First-principles data

Ge(100)-(2×1), with one H on each dimer atom, etch step (*Ge)2(*GeH)GeH + CF2(g) → (*Ge)(*GeH)GeH-CF2-*Ge (CF2 inserting into the Ge-Ge back bond), 1.28 nm² cell | r²SCAN+rVV10 | Ge-C distance at the transition state (a bond that the reaction forms, shorter of two): 2.04 Å | Ge-C distance at the transition state (a bond that the reaction forms, longer of two): 2.55 Å | TS bond distance of the Ge–Ge bond cleaved in the reaction: 2.73 angstrom | lower bound on the imaginary frequency of the transition state: 234 cm⁻¹